{"compound": "Ge2Pd6Si", "space_group": "No. 174", "method": "PET-OMat-S (machine-learned potential)", "ΔEf [eV atom⁻¹]": -0.58}
{"compound": "Pb4S2SeTe", "space_group": "No. 25", "method": "rev-vdW-DF2", "ΔEf [eV atom⁻¹]": -0.49}
{"compound": "Ag6GaSb", "space_group": "No. 25", "method": "PET-OMAD-S (machine-learned potential)", "ΔEf [eV atom⁻¹]": 0.00}
{"compound": "Co2IrNi", "space_group": "No. 11", "method": "PBE", "remark": "doubtful: it includes the strain energy of another functional's geometry", "ΔEf [eV atom⁻¹]": 0.05}
{"compound": "Ni3SeO6", "space_group": "P21/c", "method": "PBE+U", "ΔEf [eV atom⁻¹]": -1.12}
{"compound": "ordered Cd0.5Zn0.5S", "space_group": "No. 156", "method": "PET-MAD-S 1.6 (machine-learned potential)", "ΔEf [eV atom⁻¹]": -0.89}
{"compound": "NbWS2Te2", "space_group": "P-6m2", "method": "PBE+D3(BJ)", "ΔEf [eV atom⁻¹]": -0.62}
{"compound": "Na2S", "space_group": "P63/mmc", "method": "PBEsol", "ΔEf [eV atom⁻¹]": -0.99, "experimental value": "Na2S (Fm-3m): formation enthalpy = -364.8 kJ/mol (298 K)"}
{"compound": "scrutinyite-type tin(IV) oxide", "method": "PBEsol", "ΔEf [eV atom⁻¹]": -1.76, "experimental value": "SnO2 (tetragonal, P42/mnm): formation enthalpy = -580.7 kJ/mol (298 K)"}
{"compound": "Ge6Si5Sn", "space_group": "No. 8", "method": "PBE", "ΔEf [eV atom⁻¹]": 0.05}
{"compound": "PtS2Se2Ti", "space_group": "No. 10", "method": "PBE+D3(BJ)", "ΔEf [eV atom⁻¹]": -0.75}
{"compound": "HfSeTe", "space_group": "No. 164", "method": "PBE+D3(BJ)", "ΔEf [eV atom⁻¹]": -0.92}